Computed values

## initially bare amorphous HfO2, after replacing 10.0 O per nm² by S, 1.20 nm² cell
r2SCAN+rVV10 results
remark: a rebuilt layer, which a real surface needn't reach; one patch of a glass that a learned potential made; the slab may be too thin
mean net atomic charge (Bader) of added S with 2 Hf neighbours: -1.05 e
average S-Hf distance for added S with 2 bonded Hf neighbors: 2.425 angstrom